Computed values

| compound | symmetry | theory | result |
|---|---|---|---|
| tetragonal CsCuCdSe2 (cesium copper cadmium selenide) | I-4m2 | DD-r2SCANH with spin-orbit coupling | smallest vertical gap relative to the band gap E_g, both from DD-r2SCANH 0.00 eV |
| hexagonal HfPt2B (hafnium platinum boride) | P6222 | DFT (r2SCAN) | formation energy per atom -0.81 eV/atom |
| Na3VSe4 | I-43m | r2SCAN+rVV10 | formation energy per atom -1.07 eV/atom |
| TiRe2Al | Fm-3m | DFT (r2SCAN) | formation energy per atom -0.21 eV/atom |
| tetragonal BaEuNb2O6 (barium europium niobium oxide) | P4/mmm | DFT (r2SCAN) | formation energy per atom -3.08 eV/atom |
| hexagonal NaSrP (sodium strontium phosphide) | P63/mmc | DFT (r2SCAN) | ρ 3.11 g/cm3; formation energy ΔE_cp relative to the most competing phases 84 meV/atom; cohesive energy 2.99 eV/atom |
| orthorhombic LiBiCl4 (lithium bismuth chloride) | Cmmm | hybrid DFT (HSE06) | calculated min. direct gap 3.79 eV |
| tetragonal TlMoO3 (thallium molybdenum oxide) | P4mm | DFT (r2SCAN) | site magnetic moment (max.) 0.35 μB; saturation magnetic polarisation J_s 0.00 T; ferromagnetic stabilization energy relative to the lowest competing magnetic order -79 meV per magnetic atom |